Calculated properties

Q: What does r²SCAN with spin–orbit coupling give for holes in Ge(SeO3)2 (P2_1/c, monoclinic) (remark: The holes are so heavy that they may hop rather than move in bands, which the calculation assumes)?
A: The thermopower S with 1e+18 carriers/cm³ at 600 K is 833 μV/K, the thermopower S with 1e+19 carriers/cm³ at 600 K is 635 μV/K, the thermopower S with 1e+20 carriers/cm³ at 600 K is 436 μV/K and the thermopower S with 1e+21 carriers/cm³ at 600 K is 240 μV/K.

Task: estimate the HSE06 with spin–orbit coupling result for n-type conduction in BiAuOS (C2/m, monoclinic).
Answer: thermopower S with 1e+18 carriers/cm³ at 600 K 48 μV/K, thermopower S with 1e+19 carriers/cm³ at 600 K -30 μV/K and thermopower S with 1e+20 carriers/cm³ at 600 K -65 μV/K

Q: What does HSE06 with spin–orbit coupling give for n-type conduction in PtGeSe (Pca2_1, orthorhombic)?
A: The thermopower S with 1e+18 carriers/cm³ at 600 K is -481 μV/K, the thermopower S with 1e+19 carriers/cm³ at 600 K is -291 μV/K, the thermopower S with 1e+20 carriers/cm³ at 600 K is -135 μV/K and the thermopower S with 1e+21 carriers/cm³ at 600 K is -61 μV/K.

Q: What does r²SCAN with spin–orbit coupling give for holes in BaCa(O2)2 (P-1)?
A: The thermopower S with 1e+18 carriers/cm³ at 600 K is 794 μV/K, the thermopower S with 1e+19 carriers/cm³ at 600 K is 596 μV/K, the thermopower S with 1e+20 carriers/cm³ at 600 K is 399 μV/K and the thermopower S with 1e+21 carriers/cm³ at 600 K is 216 μV/K.

Q: What does r²SCAN with spin–orbit coupling give for holes in C2H10Li2N2O8S2 (C2/c) (remark: The holes are so heavy that they may hop rather than move in bands, which the calculation assumes)?
A: The thermopower S with 1e+18 carriers/cm³ at 600 K is 894 μV/K, the thermopower S with 1e+19 carriers/cm³ at 600 K is 696 μV/K, the thermopower S with 1e+20 carriers/cm³ at 600 K is 497 μV/K and the thermopower S with 1e+21 carriers/cm³ at 600 K is 299 μV/K.

Task: estimate the HSE06 with spin–orbit coupling result for n-type conduction in La5YN6 (C2/m, monoclinic).
Answer: thermopower S with 1e+18 carriers/cm³ at 600 K -539 μV/K, thermopower S with 1e+19 carriers/cm³ at 600 K -346 μV/K, thermopower S with 1e+20 carriers/cm³ at 600 K -163 μV/K and thermopower S with 1e+21 carriers/cm³ at 600 K -45 μV/K

Q: What does r²SCAN with spin–orbit coupling give for holes in Nb2Ru3Ge2 (R3m) (remark: The undoped crystal's own electrons and holes change the coefficient by 10 μV/K or more up to 10¹⁸ per cm³ at 300 K, up to 10¹⁹ at 600 K and up to 10²⁰ at 900 K, and the second set's often at heavier doping and lower temperature too. Those values, of which some even have their sign reversed, hang on the gap, and on giving electrons and holes the same relaxation time. HSE06 gives these bands a gap of 0.69 eV)?
A: The thermopower S with 1e+18 carriers/cm³ at 600 K is -81 μV/K, the thermopower S with 1e+19 carriers/cm³ at 600 K is 144 μV/K, the thermopower S with 1e+20 carriers/cm³ at 600 K is 254 μV/K and the thermopower S with 1e+21 carriers/cm³ at 600 K is 109 μV/K.

Task: estimate the HSE06 with spin–orbit coupling result for holes in SeS2 (P1).
Answer: thermopower S with 1e+18 carriers/cm³ at 600 K 705 μV/K, thermopower S with 1e+19 carriers/cm³ at 600 K 507 μV/K, thermopower S with 1e+20 carriers/cm³ at 600 K 310 μV/K and thermopower S with 1e+21 carriers/cm³ at 600 K 132 μV/K

Task: estimate the r²SCAN with spin–orbit coupling result for holes in Sn(SO3)2 (P2_1/c, monoclinic).
Answer: thermopower S with 1e+18 carriers/cm³ at 600 K 699 μV/K, thermopower S with 1e+19 carriers/cm³ at 600 K 500 μV/K, thermopower S with 1e+20 carriers/cm³ at 600 K 304 μV/K and thermopower S with 1e+21 carriers/cm³ at 600 K 121 μV/K

Q: What does HSE06 with spin–orbit coupling give for n-type conduction in La3RhO6 (R-3, rhombohedral) (remark: The electrons are so heavy that they may hop rather than move in bands, which the calculation assumes)?
A: The thermopower S with 1e+18 carriers/cm³ at 600 K is -804 μV/K, the thermopower S with 1e+19 carriers/cm³ at 600 K is -606 μV/K, the thermopower S with 1e+20 carriers/cm³ at 600 K is -407 μV/K and the thermopower S with 1e+21 carriers/cm³ at 600 K is -205 μV/K.

Task: estimate the r²SCAN with spin–orbit coupling result for electrons in BaZn2P2 (I4/mmm) (remark: The undoped crystal's own electrons and holes change the coefficient by 10 μV/K or more up to 10¹⁸ per cm³ at 300 K, up to 10¹⁹ at 600 K and up to 10¹⁹ at 900 K, and the second set's often at heavier doping and lower temperature too. Those values hang on the gap, and on giving electrons and holes the same relaxation time. r2SCAN usually makes a gap too narrow. HSE06 gives these bands a gap of 0.53 eV).
Answer: thermopower S with 1e+18 carriers/cm³ at 600 K -77 μV/K, thermopower S with 1e+19 carriers/cm³ at 600 K -172 μV/K and thermopower S with 1e+20 carriers/cm³ at 600 K -98 μV/K

Task: estimate the r²SCAN with spin–orbit coupling result for holes in AuGeAs (C2) (remark: The undoped crystal's own electrons and holes change the coefficient by 10 μV/K or more up to 10¹⁹ per cm³ at 600 K and up to 10²⁰ at 900 K, and the second set's often at heavier doping and lower temperature too. Those values hang on the gap, and on giving electrons and holes the same relaxation time. r2SCAN usually makes a gap too narrow. HSE06 gives these bands a gap of 0.46 eV).
Answer: thermopower S with 1e+18 carriers/cm³ at 600 K 72 μV/K, thermopower S with 1e+19 carriers/cm³ at 600 K 310 μV/K, thermopower S with 1e+20 carriers/cm³ at 600 K 184 μV/K and thermopower S with 1e+21 carriers/cm³ at 600 K 81 μV/K

Task: estimate the r²SCAN with spin–orbit coupling result for electrons in Sr3Co(CN)3 (P63/m) (remark: The undoped crystal's own electrons and holes change the coefficient by 10 μV/K or more up to 10¹⁸ per cm³ at 900 K, and the second set's often at heavier doping and lower temperature too. Those values hang on the gap, and on giving electrons and holes the same relaxation time. r2SCAN usually makes a gap too narrow. HSE06 gives these bands a gap of 1.68 eV).
Answer: thermopower S with 1e+18 carriers/cm³ at 600 K -576 μV/K, thermopower S with 1e+19 carriers/cm³ at 600 K -378 μV/K, thermopower S with 1e+20 carriers/cm³ at 600 K -190 μV/K and thermopower S with 1e+21 carriers/cm³ at 600 K -50 μV/K

Q: What does HSE06 with spin–orbit coupling give for n-type conduction in beta-TeO2?
A: The thermopower S with 1e+18 carriers/cm³ at 600 K is -638 μV/K, the thermopower S with 1e+19 carriers/cm³ at 600 K is -441 μV/K, the thermopower S with 1e+20 carriers/cm³ at 600 K is -251 μV/K and the thermopower S with 1e+21 carriers/cm³ at 600 K is -94 μV/K.

Task: estimate the HSE06 with spin–orbit coupling result for n-type conduction in LiGaRh4O8 (F-43m, cubic).
Answer: thermopower S with 1e+18 carriers/cm³ at 600 K -605 μV/K, thermopower S with 1e+19 carriers/cm³ at 600 K -408 μV/K, thermopower S with 1e+20 carriers/cm³ at 600 K -217 μV/K and thermopower S with 1e+21 carriers/cm³ at 600 K -73 μV/K

Q: What does HSE06 with spin–orbit coupling give for n-type conduction in Ga2Te3 (I4_1md, tetragonal)?
A: The thermopower S with 1e+18 carriers/cm³ at 600 K is -600 μV/K, the thermopower S with 1e+19 carriers/cm³ at 600 K is -403 μV/K, the thermopower S with 1e+20 carriers/cm³ at 600 K is -216 μV/K and the thermopower S with 1e+21 carriers/cm³ at 600 K is -70 μV/K.